First-principles data

Formula	Symmetry	Functional	Result
ScPtBi	F-43m	PBEsol	Voigt–Reuss–Hill shear modulus 46.72 GPa; E_VRH 122.9 GPa; elastic tensor component C11 165.4 GPa; elastic tensor component C12 83.05 GPa; elastic tensor component C44 50.85 GPa; largest normal-mode wavenumber at the simulation cell's Brillouin-zone center 226.8 cm^-1
Be2GePbP4	I-4	MACE-MPA-0 (machine-learned potential)	Voigt–Reuss–Hill shear modulus 32.83 GPa; E_VRH 85.46 GPa; elastic tensor component C11 96.61 GPa; elastic tensor component C12 49.74 GPa; elastic tensor component C13 60.92 GPa; elastic tensor component C33 116.5 GPa